First-principles data

Sc₅AgS₈ (scandium silver sulfide) in F4̄3m, cubic
functional: DFT (LDA)
calculated E_gap: 1.2 eV